DFT results

Task: estimate the r2SCAN+rVV10 shifted to the HSE06 gap result for Na2AgCdCl5 [Cmc21].
Answer: n(0) 1.75, ion-clamped dielectric constant 3.07, n at 589 nm 1.78, static electronic birefringence 0.043, Δn(589 nm) 0.048 and Abbe number Vd 37

Task: estimate the r2SCAN+U+rVV10 result for Ag₂MoCl₆ [P-1, No. 2].
Answer: silver electric field gradient (Vzz) 7.30 ×10²¹ V/m², EFG asymmetry parameter η at the Ag site 0.28, molybdenum electric field gradient (Vzz) -11.9 ×10²¹ V/m², EFG asymmetry parameter η at the Mo site 0.05, magnitude of the Mo quadrupole coupling constant 6.32 MHz and highest NQR transition frequency for Mo 1.90 MHz